Simulation summary

orthorhombic MnW3B4 [Pmm2, orthorhombic] | r2SCAN | magnetisation: 0.39 T | spin polarisation at Fermi level: -10 %
monoclinic NpNaK2O4 [P2/m, monoclinic] | r2SCAN | magnetisation: 0.18 T
rhombohedral Mg9Sc2Y [R-3m, rhombohedral] | r2SCAN | magnetisation: 0.048 T | spin polarisation at Fermi level: 25 %
Na2LiVBr6 [R3] | r²SCAN+U+rVV10 | magnetisation: 0.090 T